Formula & Symmetry & Functional & B$_0$ [GPa] \\
\hline
MgRhCu2 & P4/mmm & PET-OMat-S (machine-learned potential) & 122 \\
Ga1 N6 Sc2 Y3 & Cmmm & r2SCAN & 180 \\